1. YFe2 (P63/mmc): SevenNet-l3i5 (machine-learned potential) Voigt–Reuss–Hill shear modulus 30.34 GPa, isotropic Young's modulus in the Voigt–Reuss–Hill (VRH) scheme 82.40 GPa, second-order elastic constant C<sub>11</sub> 139.3 GPa, second-order elastic constant C<sub>12</sub> 78.09 GPa, second-order elastic constant C<sub>13</sub> 75.50 GPa, second-order elastic constant C<sub>33</sub> 132.2 GPa
2. Ta3Ni4 (R-3): EAM (force field) Voigt–Reuss–Hill shear modulus 71.43 GPa, isotropic Young's modulus in the Voigt–Reuss–Hill (VRH) scheme 191.2 GPa, second-order elastic constant C<sub>11</sub> 289.9 GPa, second-order elastic constant C<sub>12</sub> 156.0 GPa, second-order elastic constant C<sub>13</sub> 140.4 GPa, second-order elastic constant C<sub>33</sub> 322.8 GPa
3. intermetallic Fe<sub>9</sub>PtNi<sub>2</sub> (P4/mmm): MACE-MPA-0 (machine-learned potential) Voigt–Reuss–Hill shear modulus 64.99 GPa, isotropic Young's modulus in the Voigt–Reuss–Hill (VRH) scheme 175.2 GPa, second-order elastic constant C<sub>11</sub> 307.6 GPa, second-order elastic constant C<sub>12</sub> 80.19 GPa, second-order elastic constant C<sub>13</sub> 183.0 GPa, second-order elastic constant C<sub>33</sub> 221.5 GPa
4. ordered GeS<sub>0.125</sub>Se<sub>0.375</sub>Te<sub>0.5</sub> (C2/m): PET-MAD-S 1.6 (machine-learned potential) Voigt–Reuss–Hill shear modulus 36.74 GPa, isotropic Young's modulus in the Voigt–Reuss–Hill (VRH) scheme 90.22 GPa
5. intermetallic Co<sub>2</sub>NiAl (P-6m2): EAM (force field) (remark: doubtful: it relaxed to a cell whose proportions differ from the given one's by over 8%) Voigt–Reuss–Hill shear modulus 43.79 GPa, isotropic Young's modulus in the Voigt–Reuss–Hill (VRH) scheme 117.1 GPa, second-order elastic constant C<sub>11</sub> 187.0 GPa, second-order elastic constant C<sub>12</sub> 102.8 GPa, second-order elastic constant C<sub>13</sub> 74.16 GPa, second-order elastic constant C<sub>33</sub> 205.2 GPa
6. ordered Sc<sub>0.5</sub>Al<sub>0.5</sub>N (P4/mmm): MACE-MPA-0 (machine-learned potential) Voigt–Reuss–Hill shear modulus 152.6 GPa, isotropic Young's modulus in the Voigt–Reuss–Hill (VRH) scheme 373.1 GPa, second-order elastic constant C<sub>11</sub> 460.8 GPa, second-order elastic constant C<sub>12</sub> 77.42 GPa, second-order elastic constant C<sub>13</sub> 146.4 GPa, second-order elastic constant C<sub>33</sub> 359.9 GPa
7. manganese cobalt boride MnCoB<sub>2</sub> (I-4m2): SevenNet-l3i5 (machine-learned potential) Voigt–Reuss–Hill shear modulus 83.48 GPa, isotropic Young's modulus in the Voigt–Reuss–Hill (VRH) scheme 224.7 GPa, second-order elastic constant C<sub>11</sub> 351.4 GPa, second-order elastic constant C<sub>12</sub> 215.0 GPa, second-order elastic constant C<sub>13</sub> 183.2 GPa, second-order elastic constant C<sub>33</sub> 328.0 GPa
8. Pb6C5Ge (R3): PET-MAD-S 1.6 (machine-learned potential) Voigt–Reuss–Hill shear modulus 40.81 GPa, isotropic Young's modulus in the Voigt–Reuss–Hill (VRH) scheme 102.6 GPa, second-order elastic constant C<sub>11</sub> 131.9 GPa, second-order elastic constant C<sub>12</sub> 46.18 GPa, second-order elastic constant C<sub>13</sub> 32.25 GPa, second-order elastic constant C<sub>33</sub> 149.3 GPa